Calculated properties

Formula, System, Functional, Remark, Electronic complexation energy (reactant complex minus separated reactants) [kJ mol⁻¹], Electronic energy of the transition state relative to the separated reactants (Sc-N breaks and H transfer) [kJ/mol], Eel(product complex) − Eel(separated reactants) [kJ mol⁻¹]
the aqueous cleavage of the Sc-N bond of Sc(OH)F(H2O)-NHSc(OH)2(H2O) (a cluster model of ScN) by OH⁻, "3 further explicit waters, etchant at 1 mol/L, hydrolysis", ωB97M-V/SMD//B3LYP-D4, "this method missed its lab check; includes the metal's uptake of water; the metal may hold too few waters; forms with a further bridge, which can be much lower, were left out", -187.6, -136.5, -236.2